First-principles data

Compound & Symmetry & Case & Method & Computed bandgap energy [eV] \\
\hline
rhombohedral KClF6 & R-3m & +1.6% biaxial strain in the (11-20) plane & HSE06 & 4.5 \\
stannite-type CuMn2InSe4 & - & -1% uniaxial strain along [110] & HSE06 & 1.9 \\